the product complex of the gas-phase silylation RhCl3 + SiH2Cl2 → Rh(SiHCl2)Cl2 + HCl, singlet | PW6B95-D3(BJ)//ωB97X-D3(BJ) (remark: not checked against measurements; a ground state's spin is unsure) | H − H(separated reactants) at 298 K: -161.5 kJ mol⁻¹
reactant complex (RC) of the oxidative addition MoI₄(g) + CH₃OH(g) → MoH(CH₃O)I₄(g), triplet spin state | ωB97M-V//ωB97X-D3(BJ) (remark: not checked against measurements) | H − H(separated reactants) at 298 K: -63.8 kJ mol⁻¹
reactant complex of the gas-phase reaction Hf(CH3)2Cp2 + Si(OH)3(Si(OH)3) → Hf(Si(OH)3)(CH3)2Cp + Si(OH)3(cyclo[CHCHCHCHCH]), singlet; second reactant: a molecular model of an oxygen vacancy, which is an Si-Si bond; surface modeled: silica | PBE0-D3(BJ)//ωB97X-D3(BJ) (remark: not checked against measurements) | H − H(separated reactants) at 298 K: -30.2 kJ mol⁻¹
gas-phase ligand-exchange intermediate (reactants WH₂Cl₄ + BH₃, products WH₃Cl₃ + BH₂Cl), singlet state, old and new bonds both present | r2SCAN-D4//ωB97X-D3(BJ) (remark: not checked against measurements) | H − H(separated reactants) at 298 K: -123.1 kJ mol⁻¹